TaAlO4 (P2/c), (001) facet, thickness t = 4.9 Å
functional: LDA
conduction band minimum below the vacuum level: 4.41 eV